Computed values

3-atom In cluster on Ru(0001), with a full layer of H in fcc hollows, unreacted adsorbed state; GGA-PBEsol (remark: the same calculation in r2SCAN+rVV10 missed its lab check); energy of the heaped or upright form less the flat-lying form 0.72 eV
WSi2 (space group I4/mmm, No. 139), substrate-free layer, 0.68 nm thick, parallel to the (110) plane, 3 atomic layers thick, top surface covered by an ordered oxygen overlayer at 5.6 atoms nm⁻²; r²SCAN (remark: this method missed its lab check on elements' work functions); (Φ_top + Φ_bottom)/2 4.61 eV